Computed values

## rhombohedral ZnInF₆ (#148), (112̄0) facet, film thickness 10.5 Å
DFT (PBEsol) results
WF: 9.92 eV

## orthorhombic TaPt₂ (#71), (010) facet, film thickness 9.8 Å
MVS results
WF: 4.63 eV

## B11 TiAu, (100) facet, film thickness 5.0 Å
HSE06 hybrid DFT results
WF: 3.75 eV

## Ca2Cu3O5 (Cmmm), (100) surface, 5.8 Å film
r2SCAN meta-GGA results
WF: 4.24 eV

## trigonal Nb₆C₅N (#162), (101̄0) facet, film thickness 4.6 Å
r2SCAN meta-GGA results
WF: 4.04 eV

## AuSn (Pnma), (001) surface, 11.1 Å film
DFT (PBEsol) results
WF: 4.29 eV

## tetragonal Rh₃Al (#139), (100) facet, film thickness 7.6 Å
DFT-LDA results
WF: 4.95 eV

## cubic HgSnBi₂ (#225), (110) facet, film thickness 8.1 Å
WC results
WF: 4.07 eV

## orthorhombic TaRh₆Pt₅ (#65), (010) facet, film thickness 17.4 Å
DFT-LDA results
WF: 5.32 eV

## TiPd2 (I4/mmm), (001) surface, 8.6 Å film
DFT (PBEsol) results
WF: 4.77 eV

## tetragonal Ir₂Co (#139), (101) facet, film thickness 10.3 Å
r2SCAN meta-GGA results
WF: 4.84 eV

## CaAl4 (I4/mmm), (100) surface, 4.3 Å film
PBEsol+D3 results
WF: 3.92 eV

## monoclinic NbVS₅ (#11), nanosheet, number of layers: 2
vdW-DF2 results
WF: 5.19 eV

## rhombohedral RuCo₆ (#148), (101̄1) facet, film thickness 8.3 Å
GAM results
WF: 4.17 eV

## tetragonal CrTiZrN₃ (#107), (110) facet, film thickness 6.5 Å
HSE12 results
remark: doubtful: this k-mesh is coarse for a metal
WF: 2.70 eV

## tetragonal Nb₄CrN₅ (#87), (110) facet, film thickness 9.7 Å
r2SCAN+rVV10 results
WF: 3.48 eV

## hexagonal pentacopper silicide (#189), (101̄0) facet, film thickness 15.2 Å
DFT-LDA results
WF: 4.82 eV

## La3Fe2B2N3 (I4/mmm), (100) surface, 5.5 Å film
DFT-LDA results
WF: 3.01 eV

## tetragonal TiCo₂Al₃ (#123), (110) facet, film thickness 4.0 Å
HSE06 hybrid DFT results
remark: doubtful
WF: 4.35 eV

## tetragonal NpOS (#129), (100) facet, film thickness 9.4 Å
DFT (PBEsol) results
remark: doubtful
WF: 4.84 eV

## Ti₂GaC MAX phase, (101̄0) facet, film thickness 5.3 Å
r2SCAN meta-GGA results
WF: 4.43 eV

## Ni2Ag2In5Bi (P3m1), (11-20) surface, 9.0 Å film
DFT-LDA results
WF: 4.32 eV

## rhombohedral W₆Ag (#148), (101̄1) facet, film thickness 7.8 Å
DFT (PBEsol) results
WF: 4.38 eV

## scheelite-type potassium perruthenate, (001) facet, film thickness 12.6 Å
DFT (PBEsol) results
WF: 4.94 eV

## ZrAgAl, (001)-oriented film, thickness: approx. 11 Å, indexing: ordered cell, substitution: Hg for outermost Ag
r2SCAN meta-GGA results
WF: 4.33 eV

## tetragonal NbPdGa (#107), (110) facet, film thickness 12.3 Å
DFT (PBEsol) results
WF: 4.34 eV

## Ti3C2N (Immm), (010) surface, 10.6 Å film
HSE06 hybrid DFT results
WF: 3.59 eV

## orthorhombic ZrTa₅Mo₆ (#71), (001) facet, film thickness 20.4 Å
r2SCAN meta-GGA results
WF: 4.73 eV

## MnRhTe, (110) film, about 11 Å thick (on the ordered crystal's own axes), with Cd for the outermost Mn
r2SCAN meta-GGA results
WF: 4.42 eV

## Nb₂Cu, (001)-oriented film, t ≈ 9 Å, outermost Nb atoms replaced with Cr
HSE06 hybrid DFT results
remark: doubtful
WF: 4.27 eV

## tetragonal Mg₃Au₂Zn (#123), (110) facet, film thickness 11.7 Å
HSE06 hybrid DFT results
WF: 4.05 eV

## rhombohedral LaPdAuAg (#160), (112̄0) facet, film thickness 9.2 Å
r2SCAN+SOC results
WF: 3.86 eV